Calculated properties

Q: What does r2SCAN+SOC give for Be2ZnSe2Te (I-4m2)?
A: The CBM effective mass is 0.39 m_e.

Q: What does r2SCAN give for CaWO4 (I4_1/a)?
A: The lowest q = 0 optical phonon frequency ν_opt (minus sign if imaginary) is 84.73 cm-1.

Task: estimate the r2SCAN result for NbNi3Si4 (R3).
Answer: D(E) averaged from about 0.2 eV below to about 0.2 eV above EF 0.468 states/eV per atom

Q: What does MACE-MPA-0 (machine-learned potential) give for Au7Si (Fm-3m)?
A: The lowest q = 0 optical phonon frequency ν_opt (minus sign if imaginary) is -87.53 cm-1.

Task: estimate the HSE06 result for LaCuO2 (C2/m).
Answer: computed E_gap 3.91 eV

Q: What does r2SCAN give for Mn2CSb (P6_3/mmc)?
A: The D(E) averaged from about 0.2 eV below to about 0.2 eV above EF is 0.445 states/eV per atom, the spin polarization near the Fermi level is -16.86 % and the maximum local spin moment is 2.685 Bohr magnetons.

Q: What does vdW-DF3-opt2 give for BiOF (P3m1) (remark: without LO-TO splitting)?
A: The maximum zone-center phonon frequency (no LO-TO splitting) is 363 cm-1.

Task: estimate the LDA result for MgY3C (Pm-3m) (remark: without LO-TO splitting).
Answer: maximum zone-center phonon frequency (no LO-TO splitting) 246 cm-1

Task: estimate the MACE-MPA-0 (machine-learned potential) result for LaAu2AgZn2 (P-3m1).
Answer: cell volume per atom 20.7 Å3/atom

Q: What does MACE-MPA-0 (machine-learned potential) give for Mn2Al2Ge (P-3m1)?
A: The formation energy per atom is -0.16 eV per atom.

Q: What does HSE06 give for K2Na2OSe (P4mm) (+0.8% biaxial strain in the (100) plane)?
A: The computed E_gap is 2.74 eV.

Task: estimate the PBEsol result for ordered AgBr0.2I0.8 (I4/mmm) (+2% (110) biaxial strain).
Answer: cell volume per atom 26.7 Å3/atom

Task: estimate the SOGGA result for CaPd2Ag4 (I4/mmm).
Answer: lowest q = 0 optical phonon frequency ν_opt (minus sign if imaginary) 67.94 cm-1

Q: What does PBEsol+DMFT give for TaMoCN (Pmn2_1)?
A: The largest local d moment surviving at long times in the paramagnet is 0.000 Bohr magnetons, the largest instantaneous d-shell moment m_inst is 1.694 Bohr magnetons and the effective mass enhancement is 1.031.

Task: estimate the LDA result for Ti2AgCu (P4mm).
Answer: D(E) averaged from about 0.2 eV below to about 0.2 eV above EF 0.564 states/eV per atom and average Fermi velocity 4.004 10⁵ m/s

Q: What does r2SCAN give for Mg2ZrIn5 (C222)?
A: The cell volume per atom is 23.4 Å3/atom.

Task: estimate the HSE06 result for GeSi2 (Imma) (-1% uniaxial strain along [010]).
Answer: computed E_gap 0.97 eV

Task: estimate the HSE06 result for La2Zn2AsSbO2 (P4mm) (+0.8% biaxial strain in the (001) plane).
Answer: computed E_gap 0.85 eV

Task: estimate the r2SCAN result for Li2Sr2BrCl5 (P1).
Answer: computed minimum vertical band gap 5.671 eV

Q: What does AM05 give for SrMgCu2Zn2 (P-3m1)?
A: The formation energy per atom is -0.09 eV per atom.

Q: What does AM05 give for LuCo2Ge2 (Fmmm)?
A: The D(E) averaged from about 0.4 eV below to about 0.4 eV above EF is 0.677 states/eV per atom.

Q: What does r2SCAN give for SrPtGe3 (Fmm2) (remark: doubtful: the k-mesh, or the interpolation on it, may be too coarse)?
A: The cell parameter a is 6.365 Å and the length of lattice vector b is 6.412 Å.

Q: What does HSEsol+SOC give for Sr2Ir2InSi (P4mm)?
A: The D(E) averaged from about 0.2 eV below to about 0.2 eV above EF is 0.386 states/eV per atom.

Q: What does PBEsol give for Bi3SbO8 (P-1)?
A: The polycrystalline transverse sound velocity is 2.333 km s⁻¹ and the Debye temperature from elastic constants is 323.6 K.

Q: What does r2SCAN give for ordered In0.5Al0.5N (R-3m) (+0.8% (11-20) biaxial strain)?
A: The c-axis length is 15.41 Å, the crystallographic density Dx is 6.675 g/cm³, the mean nearest-neighbour distance is 2.142 Å, the shortest N nearest-neighbour distance is 2.090 Å, the distance from N to its farthest first-shell neighbor is 2.300 Å and the strain perpendicular to the (11-20) plane is -0.424 %.

Q: What does r2SCAN give for YZrO2 (P4/mmm)?
A: The crystallographic density Dx is 6.855 g/cm³, the mean nearest-neighbour distance is 2.340 Å, the cell parameter a is 3.309 Å, the c-axis length is 4.692 Å and the ⟨dNN⟩ (O site, 6-fold coordination) is 2.342 Å.

Q: What does PBEsol give for Ge2Si2C (R3m) (+1.2% (0001) biaxial strain)?
A: The cell volume per atom is 17.0 Å3/atom.

Task: estimate the PBEsol result for NaBr (P4_2/mnm).
Answer: static dielectric constant 3.9
In experiments on NaBr (Fm-3m), the static permittivity is 6.44 (298 K, at 1.6 kHz).

Task: estimate the HSE06 result for MgZrIrRh (F-43m).
Answer: cell volume per atom 16.0 Å3/atom

Task: estimate the HISS result for LiNaNb2O6 (Pmm2).
Answer: computed E_gap 3.98 eV

Task: estimate the PBEsol result for ordered Ba0.5Sr0.5Mg (P4/mmm).
Answer: D(E) averaged from about 0.4 eV below to about 0.4 eV above EF 0.913 states/eV per atom, Hill shear modulus 11.66 GPa, modulus of elasticity (Hill average) 29.12 GPa, max. Γ phonon freq. (computed cell) 167.7 cm-1, excess enthalpy over a mechanical mixture of Pmma BaMg and Pmma SrMg 4.450 meV atom⁻¹ and ν (Hill average) 0.248

Task: estimate the PBEsol result for TiNb2Mn3 (P4/mmm) (uniaxial [100] strain of +0.5%) (remark: without LO-TO splitting).
Answer: maximum zone-center phonon frequency (no LO-TO splitting) 329 cm-1